DFT results

crystal; space group; case; functional; remark; result
Ir2PtNiAl4; P4mm; Co substituting for Ir (8-fold site), 1 in 8; HSE06; -; mean density of states in a window of roughly ±0.4 eV centred on EF 0.190 states/eV per atom
CrP4Si4; P1, #1; neutral Si self-interstitial, simulation box of 36 atoms; PBEsol+DMFT; -; "largest paramagnetic-state d-shell local moment at long times 2.187 μB; largest instantaneous d-shell moment m_inst 2.677 μB"
Cl4KOOs; C2/m, #12; -; rVV10; doubtful; magnetization M 0.13 μ_B/atom
Ag2HgGeS2Se2; Fmm2; Bi substituting for Se, 1 in 8; r2SCAN+SOC; doubtful: it includes the strain energy of another functional's geometry; energy of substitution 1.37 eV
Al2C3Nb2Ti3; R3m, #160; -; mTASK; -; mean density of states in a window of roughly ±0.4 eV centred on EF 0.295 states/eV per atom
Cl2N3Se2V; P-1, #2; -; rev-vdW-DF2; doubtful; me* 2.93 m₀
Ru5Rh; C2/m; -; PET-OMat-S (machine-learned potential); -; formation energy from the elements -0.01 eV/atom
β-NiO4U; -; neutral missing U atom, simulation box of 24 atoms; PBEsol; doubtful: the moment doesn't fit the electron count, so bands are partly filled on this k-mesh; theoretical highest occupied to lowest unoccupied eigenvalue gap 0.000 eV
As2PPd8; P-1, #2; neutral missing As atom, simulation box of 33 atoms; BEEF-vdW; -; mean density of states in a window of roughly ±0.4 eV centred on EF 0.429 states/eV per atom
Cl3I2In5; C2/m, #12; (010) face, 9.5 Å thick film; PBEsol; -; E_surf 0.10 J m⁻²
Ge5Sn2; Cm, #8; -; r2SCAN; -; mean density of states in a window of roughly ±0.4 eV centred on EF 0.062 states/eV per atom
La6Rh2CoAu; R3; Ir substituting for Rh (next to 1 Au and 6 La), 1 in 8; PBEsol; -; mean density of states in a window of roughly ±0.4 eV centred on EF 0.839 states/eV per atom
Mo2V; C2/m, #12; (001) face, 13.1 Å thick film; LDA; doubtful: it includes the strain energy of another functional's geometry; E_surf 3.30 J m⁻²
Al2TiV; -; slab cut parallel to the (100) plane, ~8 Å slab cut parallel to the {110} planes of the tetragonal parent structure; HSE06; -; theoretical bandgap energy 0.00 eV
CuFe2Rh3; P-3m1, #164; (10-10) face, 10.8 Å thick film; PBEsol; -; "mean density of states in a window of roughly ±0.2 eV centred on EF 1.108 states/eV per atom; spin polarisation in the vicinity of the Fermi level 10.25 %"
La2WMoC3; Cm; (010) surface, 5.1 Å film; HISS; -; mean density of states in a window of roughly ±0.2 eV centred on EF 0.257 states/eV per atom
OTi6; Cmmm, #65; -; r2SCAN; -; "length of lattice vector a 4.465 Å; b-axis length 8.180 Å; c-axis length 5.752 Å; mass per unit volume 4.793 g/cm^3; mean distance to the closest neighbouring atom 2.189 Å; separation of the closest pair of atoms 2.043 Å"
Ba3Ge4; Immm, #71; (010) face, 12.4 Å thick film; r2SCAN+SOC; doubtful: it includes the strain energy of another functional's geometry; E_surf 0.81 J m⁻²
TaRh4Al5; P4/mmm; (110) surface, 8.3 Å film; r2SCAN; -; E_surf 2.08 J m⁻²
Fe2MgO8P2; P1, #1; neutral missing O atom (site 7 of 8), simulation box of 26 atoms; r2SCAN; doubtful; theoretical largest Eg near the Fermi energy 0.451 eV
La3Ta2N6; I4/mmm; (101) surface, 7.9 Å film; r2SCAN; -; "mean distance to the closest neighbouring atom 2.103 Å; film thickness (nucleus to nucleus) 7.517 Å; separation of the closest pair of atoms 1.900 Å"
Ni5GaBi; P4/mmm; Sn substituting for Bi, 1 in 4; r2SCAN; -; mean density of states in a window of roughly ±0.4 eV centred on EF 0.708 states/eV per atom
BZrN2Cl; I-4m2; -; r2SCAN; -; directionally averaged hole effective mass (harmonic mean) 1.141 m₀
Co2NiAg; P4mm; (110) surface, 5.5 Å film; AM05; doubtful: it includes the strain energy of another functional's geometry; E_surf 2.24 J m⁻²